At the Stillinger-Weber (force field) level, ordered CdS0.75Se0.25 (Pmm2) (under biaxial strain of +1.6% in the (001) plane) shows a volume of 26.0 Å³/atom.